Computed values

monoclinic ZrO$_{2}$ [P2$_{1}$/c], complex formed by a substitutional Nb impurity at the Zr site and a substitutional La impurity at the Zr site, charge +1, spin 1/2, about C1 symmetry, nucleus: Zr with 7 O at 2.03 to 2.51 Å, 2.51 Å from the atom with the most spin by DD-PBE0 on HSE06 geometries (remark: a lower, rearranged state exists; the isotropic part lacks core polarization) -> axial ⁹¹Zr hyperfine coupling b (A∥ = a + 2b) 0.78 MHz